First-principles data

Substitutional Si on the B site at a perfect screw dislocation in BN in F-43m, #216 (Burgers vector 1/2⟨110⟩, line along ⟨110⟩, lowest core structure found, one defect per 10.2 Å of line) was studied in HSE06 on r²SCAN geometries (remark: the same calculation in r2SCAN missed its lab check in Si), where its segregation energy to the dislocation with E_F at VBM + 1.71 eV, sign chosen so that positive means attraction equals 1.01 eV and its segregation energy to the dislocation with E_F at VBM + 4.51 eV, sign chosen so that positive means attraction equals 2.83 eV.

Within PBEsol ΔSCF on r²SCAN+rVV10 geometries, an O atom (bonded to 3 Ir of the surface; one of 2 alike) of the adsorbed product of the step O2 → O* + O* (O2 dissociates at its O-O bond) on bare Ir(111) (coverage 0.98 per nm²) (remark: the product may have lower forms) is found to have an E_B(O 1s) (E_F = 0, calibrated to one experimental line) of 530.45 eV.